Calculated properties

Compound & Space group & Case & Functional & Mean atomic volume [Å³ per atom] \\
\hline
MgLa$_2$VO$_6$ & R-3, No. 148 & - & PET-OMat-S (machine-learned potential) & 12.3 \\
Y4Si5Ge & C2/m & - & MACE-MPA-0 (machine-learned potential) & 20.4 \\
ZrSiS$_4$ & I4$_1$/amd, No. 141 & under 1 GPa & PET-OMat-S (machine-learned potential) & 21.3 \\
W$_2$Mo$_2$CrN$_5$ & P3m1, No. 156 & - & DFT (r2SCAN) & 9.8 \\